Computed values

6-atom Zn cluster on bare distorted cubic TaN(100), energetically preferred flat adsorption geometry by DFT-PBEsol (remark: a soft, vacancy-free slab, unlike the real crystal) => shortest intracluster Zn–Zn distance 2.50 Å, shortest interatomic distance to N in the surface 2.12 Å, net Bader charge of the cluster -0.26 e, net Hirshfeld spin moment of the cluster 0.0 μ_B, energy to detach the cluster from the support with its shape held frozen (positive if bound) 5.76 eV